DFT results

DD-RSH-CAM gives zinc in an interstitial position in h-BN in P6₃/mmc, No. 194 a shortest Zn–N bond length, q = +2 of 2.22 Å, a shortest Zn–N bond length, q = +1 of 2.44 Å, a shortest Zn–B bond length, q = 0 of 2.49 Å and a shortest Zn–B bond length, q = -1 of 2.05 Å.